DFT results

Co₂FeZn [P4/mmm], (110) surface, 6.1 Å film; PBE; work function 4.78 eV
Co₆Pd [C2/m]; PBE; mean density of states in a window of roughly ±0.2 eV centred on EF 1.105 states/eV per atom; DOS spin polarization near EF -73.89 %; highest spin magnetic moment among all atomic sites 1.853 Bohr magnetons